The (10-10) surface of YRuCo2Ga4 (R-3m) (3.5 Å film) was studied in HSE (remark: doubtful), where its work function φ equals 3.9 eV.
Within GGA-PBEsol, As incorporated on the Ge sublattice (As_Ge) in β-Ge₂Mo (1 in 18) is found to have a substitutional energy of 0.1 eV.
The (110) face of CaCuLaTe₃ (P2₁/m) (7.7 Å film) was studied in r²SCAN+rVV10, where its electron affinity χ equals 3.1 eV.
Within GGA-PBEsol, the (001) face of wolframite-type MgO₄W (P2/c) (7.4 Å film) is found to have an electron affinity χ of 4.1 eV.
CK₂N₂ (C2/m) was studied in HISS, where its calculated E_gap equals 5.1 eV.
Within r²SCAN, Au₉BiIn₃Sb₂ (R3) is found to have a volumetric mass density of 12.54 g cm⁻³, a nearest-neighbor distance averaged over all atoms of 2.760 Å, a cell parameter a of 8.089 Å, a cell length c of 18.02 Å, a mean bond length at the Bi site for 11-fold coordination of 3.234 Å and a mean bond length at the Sb site for 11-fold coordination of 3.194 Å.
The (100) surface of TaCu (P4/nmm) (11.1 Å film) was studied in r²SCAN, where its calculated E_gap equals 0.0 eV.
Within r²SCAN, the (112̄0) face of AuCoIn (P3m1) (8.9 Å film) (remark: doubtful: it includes the strain energy of another functional's geometry) is found to have a specific surface energy of 0.5 J/m2.